unsupported 8-cation-layer HfO₂ (210) slab cleaved from the antipolar Pbca phase, planes indexed using lattice constants 10.0, 5.2, 5.0 Å, after adsorption of 6 H₂O on each face of the 73 Å² cell | LDA on r²SCAN+rVV10 geometries (remark: not checked against measurements) | relative energy ΔE taking the bulk m-phase (P21/c) and isolated H₂O at 0 K as zero: -176.6 meV per cation | energy of the uncleaved crystal above the bulk monoclinic phase (space group P21/c): 28.9 meV per cation